Simulation summary

crystal	symmetry	theory	calculated bandgap energy [eV]
TiNI	P4/nmm	vdW-DF2	0.24